First-principles data

Q: What does PET-MAD-S 1.6 (machine-learned potential) give for Cd1 Se2 Sn2 Te1 in P3m1, No. 156 (-1.5% isotropic strain within the (0001) plane) (remark: without LO-TO splitting)?
A: The highest Γ-point phonon frequency is 157 cm⁻¹.

Q: What does r²SCAN give for Ga5 In1 Sb7 Sc1 in R3m, No. 160 (remark: without LO-TO splitting)?
A: The highest Γ-point phonon frequency is 255 cm⁻¹.

Task: estimate the PBEsol result for ordered Ba1.5Sr0.5GeS4 in Pm, No. 6 (with the lattice vectors of Ba3SrGe2Se8) (remark: without LO-TO splitting).
Answer: highest Γ-point phonon frequency 384 cm⁻¹

Q: What does r²SCAN give for F6 Ra1 Sn1 in R-3, No. 148 (remark: without LO-TO splitting)?
A: The highest Γ-point phonon frequency is 571 cm⁻¹.